First-principles data

compound  case  functional  remark  log10 of the site-normalized net reaction rate in s⁻¹ at 150 °C, with competing channels neglected  log10 of the site-normalized net reaction rate in s⁻¹ at 250 °C, with competing channels neglected  log10 of the site-normalized net reaction rate in s⁻¹ at 350 °C, with competing channels neglected
clean Ru(0001) surface  reaction [C4H9S]* + Ru(C6H6)(chd) → [C4H9S]Ru(C6H6)* + chd (Ru(C6H6)(chd) = (benzene)(1,3-cyclohexadiene)ruthenium) at a full inhibitor layer of butanethiol (bound by BuSH → C4H9S* + ½ H2; 5.7 per nm²), less one molecule per cell,, 1.57 nm² cell, gas at 10 Pa  transition-state theory on r2SCAN+rVV10  not checked against measurements; from a constrained structure, not a true saddle; the final products' energy is unknown; with estimated vibrations  -39.5  -32.2  -27.2